First-principles data

Calculations on P on O's site in monoclinic HfO2 (P21/c) (on the O site with 3 Hf neighbours at a mean 2.08 Å, net spin 1 μB at charge +2 and 0 μB at charge +1, in a metastable form at charge +1) with r2SCAN (remark: it has rearranged away from the named sites; one charge is never the lowest (negative U); such barriers missed their lab check, and real ones can be far lower) yield a classical capture barrier from the configuration-coordinate curves (electron capture at charge +2) of 0.87 eV and a Marcus capture barrier (electron capture at charge +2) of 0.81 eV.